- GaN (space group P63mc) with 1.39% Te occupancy of the N sites (6.1×10²⁰ Te atoms per cm³), periodically doped with neutral impurities, r2SCAN cell parameters from before doping, excluding SOC: r²SCAN (remark: the same calculation in HSE06 missed its lab check) calculated band gap change of the undoped host at the same electron concentration in a jellium background -0.012 eV, absorption-edge blueshift for the pristine host with as many added electrons and a uniform compensating background 1.079 eV, electron optical effective mass (undoped host, same electron concentration, jellium background) 0.370 m0, unscreened plasma frequency of the undoped host with the same number of electrons in a jellium background 1.51 eV